Computed values

Calculations on a T-phase (P42/nmc) ZrO2 (101) film with 6 layers of metal ions and vacuum on both sides (orientation given for a 3.6 × 3.6 × 5.2 Å bulk cell, uncapped, magnesium doping in the outermost cation plane, 1 Mg in place of Zr with 1 oxygen vacancy per 45 Å² cell) with PBEsol on r2SCAN+rVV10 geometries (remark: the same calculation in r2SCAN+rVV10 missed its lab check; the doped film is only metastable with the dopants in the middle; includes a rearrangement of a face with the dopants in the middle) yield an E_seg relative to the middle of the film (negative means favorable) of -0.969 eV per Mg.